r2SCAN+rVV10 predicts that monoclinic (P21/c) ZrO2 with Sn on 3.12% of the cation sites and uncompensated vacancies on 1.56% of the O sites (stress-free, one quasi-random Zr31SnO63 cell) has an average Born effective charge of Sn of 3.44 e, an average Born effective charge of Zr of 5.32 e and an average Born effective charge of O of -2.67 e.

r2SCAN+rVV10 gives Sn-substituted ZrO₂ with the tetragonal P42/nmc structure and an Sn cation fraction of 25% (0 GPa, Zr₂₄Sn₈O₆₄ quasirandom supercell, single configuration) (remark: the tetragonal cell is distorted, and is tetragonal only on average) an average Born effective charge of Sn of 4.43 e, an average Born effective charge of Zr of 5.35 e and an average Born effective charge of O of -2.56 e.

r2SCAN+rVV10 predicts that tetragonal (P42/nmc) Hf0.5Zr0.5O2 with Sn on 6.25% of the cation sites (clamped to the polar phase's (001) plane at 0% biaxial strain, in its own lowest orientation, one quasi-random Hf15Zr15Sn2O64 cell) has an average Born effective charge of Sn of 4.39 e, an average Born effective charge of Hf of 5.28 e, an average Born effective charge of Zr of 5.37 e and an average Born effective charge of O of -2.63 e.

r2SCAN+rVV10 predicts that polar orthorhombic (Pca21) HfO2 with Sn on 6.25% of the cation sites ((001) film at +2% biaxial strain, one quasi-random Hf30Sn2O64 cell) has an average Born effective charge of Sn of 4.48 e, an average Born effective charge of Hf of 5.19 e and an average Born effective charge of O of -2.57 e.

r2SCAN+rVV10 predicts that HfO₂ (Pca2₁) doped with Sn at 3.12% of the cation sublattice (0 GPa, Hf₃₁SnO₆₄ quasirandom supercell, single configuration) has an average Born effective charge of Sn of 4.56 e, an average Born effective charge of Hf of 5.20 e and an average Born effective charge of O of -2.59 e.

r2SCAN+rVV10 predicts that Pca21-phase Hf₀.₅Zr₀.₅O₂ with tin on 6.25% of its cation sites and charge-uncompensated vacancies on 1.56% of its O sites (0 GPa, Hf₁₅Zr₁₅Sn₂O₆₃ quasirandom supercell, single configuration) has an average Born effective charge of Sn of 4.03 e, an average Born effective charge of Hf of 5.26 e, an average Born effective charge of Zr of 5.33 e and an average Born effective charge of O of -2.65 e.

r2SCAN+rVV10 gives Sn-substituted Hf₀.₅Zr₀.₅O₂ (monoclinic, P21/c) with a Sn cation fraction of 6.25% (0 GPa, Hf₁₅Zr₁₅Sn₂O₆₄ quasirandom supercell, single configuration) an average Born effective charge of Sn of 4.57 e, an average Born effective charge of Hf of 5.17 e, an average Born effective charge of Zr of 5.25 e and an average Born effective charge of O of -2.58 e.

r2SCAN+rVV10 predicts that tetragonal (P42/nmc) ZrO2 with Sn on 12.5% of the cation sites (stress-free, one quasi-random Zr28Sn4O64 cell) has an average Born effective charge of Sn of 4.42 e, an average Born effective charge of Zr of 5.40 e and an average Born effective charge of O of -2.64 e.